Simulation summary

PBEsol+U predicts that SrRu2O6 (P-31m, No. 162) has a strongest infrared line of 484 cm-1, a strongest infrared line's intensity of 9303 km/mol, a total infrared intensity of 11602 km/mol and a highest polar longitudinal frequency of 660 cm-1.
r²SCAN+U and HSE06 predicts that Ca2CoSi2O7 (P-421m) has a strongest infrared line of 909 cm-1, a strongest infrared line's intensity of 1530 km/mol, a total infrared intensity of 7330 km/mol and a highest polar longitudinal frequency of 1090 cm-1.
r²SCAN+U and HSE06 gives ZrTaVO6 (P42nm) a strongest infrared line of 521 cm-1, a strongest infrared line's intensity of 2045 km/mol, a total infrared intensity of 13807 km/mol and a highest polar longitudinal frequency of 804 cm-1.
r²SCAN+U and HSE06 gives CoIrF6 (R-3, No. 148) a strongest infrared line of 554 cm-1, a strongest infrared line's intensity of 1086 km/mol, a total infrared intensity of 2118 km/mol and a highest polar longitudinal frequency of 648 cm-1.